[PBEsol] In3AuBa [No. 107]: V/N = 27 Å³/atom
[r²SCAN] rock-salt AlAs: ρ_calc = 4.653 g/cc, average nearest-neighbor distance = 2.630 angstrom, length of lattice vector a = 5.259 angstrom, minimum Al–neighbor distance d_min = 2.630 angstrom; vs measured: AlAs (zincblende, F-43m): density = 3.76 g/cm³